Calculated properties

Calculations on an O atom (bonded to 1 H at 0.96 Å and 2 Hf at 2.13 to 2.14 Å; 3.3 Å from the defect's centre; 1.5 Å into the amorphous HfO2 from the interface) at interstitial H (charge +1; 1.7 Å into the amorphous HfO2 from the interface) in a stack of amorphous HfO2 on monolayer WSe2 with PBEsol ΔSCF on HSE06+D3(BJ) geometries (remark: atoms' shifts narrowly missed their lab check; one small model of the interface; includes a wider rearrangement of the stack) yield a core-level O 1s binding-energy shift (relative to the mean line inside the amorphous HfO2 without the defect) of 1.66 eV, an initial-state part of the O 1s shift (relative to the mean line inside the amorphous HfO2 without the defect) of 1.01 eV and a final-state (screening) part of the O 1s shift (relative to the mean line inside the amorphous HfO2 without the defect) of 0.65 eV.
Calculations on a free-standing α-PbO2-type (Pbcn) TiO2(110) slab with 4 cation layers (indexed in a 4.5 × 5.5 × 4.9 Å basis, double-sided HF adsorption, 2 per side per 35 Å² cell) with r2SCAN+rVV10 (remark: not checked against measurements) yield an effective coordination number in cation layer 1 (counted from the surface, mean of both faces) of 5.4 and an effective coordination number in cation layer 2 (counted from the surface, mean of both faces) of 5.6.
Calculations on a Ni adatom on bare GaAs(110) with r2SCAN+rVV10 yield a distance to the nearest As atom (at the easiest hop's saddle) of 2.15 Å, a height above the clean surface's outermost atom (at the easiest hop's saddle) of 1.33 Å, a Bader charge (at the easiest hop's saddle) of -0.03 e and a magnitude of its Hirshfeld spin moment (at the easiest hop's saddle) of 0.00 μB.
Calculations on intact adsorbed HNEtMe on clean Cu(111) surface (adsorbed at a surface density of 1.14 × 10¹⁴ per cm²) with r2SCAN on r2SCAN+rVV10 geometries yield a work function with the adsorbate of 3.65 eV.